Q: What does PBEsol give for KNbO3 (Pm-3m) (at 6 GPa)?
A: The Γ-point frequency of the computational cell's topmost phonon branch is 923.8 cm⁻¹.

Task: estimate the r2SCAN+D3(BJ) result for YAlGa2N4 (Pm).
Answer: calculated Eg (direct) 2.488 eV